crystal & symmetry & method & net moment [μB/atom] \\
\hline
Ba2Ac2GeS3 & Pmma & r²SCAN+rVV10 & 0.00 \\
gallium mononitride & P6_3/mmc & r2SCAN & 0.00 \\
Ta4SbSe & Pmma & r2SCAN & 0.00 \\
Hg2AsCl & Pmma & r²SCAN+rVV10 & 0.00 \\
YbPdInGa & Pnma & r2SCAN & 0.00 \\
Sr6Mn2Fe2O13 & Cmmm & r²SCAN+U & 0.00 \\
TiNi2Rh & P4/mmm & r2SCAN & 0.18 \\
Ag2GeS3 & Cc & r²SCAN+rVV10 & 0.00 \\
SrLa2O4 & R-3m & r²SCAN+U & 0.00 \\
Heusler Ru2TiSn & Fm-3m & r2SCAN & 0.00 \\
Na2YScTe4 & P-3m1 & r²SCAN+rVV10 & 0.00 \\
tetragonal dizinc titanate & - & r2SCAN & 0.00 \\